## MgBa<sub>2</sub>O<sub>3</sub> (C2/c)
r2SCAN results
formation energy per atom: -2.8 eV atom⁻¹